| Compound | Symmetry | System | Method | Remark | Result |
|---|---|---|---|---|---|
| NbRhNi | Amm2 | - | HSE | - | N(E) within ~0.4 eV of E_F 0.404 states/eV per atom |
| triclinic ordered Sc0.5In0.5N | P1 | Ti substituting for Sc (site 3 of 3), 1 out of 6 | r²SCAN | - | unit-cell edge length a 3.544 angstrom; b-axis length 5.515 angstrom; cell parameter along the c axis 9.343 angstrom; mean distance between the dopant and its 4 nearest neighbours 1.954 angstrom; change in average atomic volume -0.477 % |
| WMoCr | P4/nmm | - | GGA-PBEsol | - | bulk modulus K 289 GPa |
| hexagonal TiS | P-6m2 | - | MS0 | - | N(E) within ~0.4 eV of E_F 0.235 states/eV per atom |
| monoclinic Sr3Pd2Sn3(010) | C2/m | film thickness 11.7 Å | GGA-PBEsol | - | theoretical energy gap 0.00 eV |
| hexagonal CoCN2 | P6_3/mmc | neutral H at an interstitial site, 32-atom cell, μ_i = μ_i(pure element) | GGA-PBEsol | doubtful: the cells may differ in a second way, such as a distortion that only some of them made, so their differences needn't come from the stated change | formation energy E_f -0.10 eV |
| cubic TaIrZn2(110) | F-43m | film thickness 13.1 Å | PET-MAD-S 1.6+D3(BJ) (machine-learned potential) | doubtful: the cells may differ in a second way, such as a distortion that only some of them made, so their differences needn't come from the stated change | surface energy per unit area 1.89 J/m^2 |
| orthorhombic MgHf3Ti2Ni6 | Immm | - | GGA-PBEsol | - | E_form -0.40 eV/atom |
| Zr4MoIn3 | P4/mmm | - | r²SCAN | - | unit-cell edge length a 3.373 angstrom; cell parameter along the c axis 15.06 angstrom |
| monoclinic AcCN2F(010) | P2_1/m | film thickness 10.3 Å | r²SCAN | - | surface energy per unit area 0.78 J/m^2 |
| tetragonal ordered Hg0.6Zn0.4Te | I-4m2 | - | HISS | - | electron band mass 0.06 m_e |
| ZrSnGeSiO8 | P1 | - | GGA-PBEsol | doubtful | harmonic average of the effective mass of holes over crystal directions 4.361 m_e |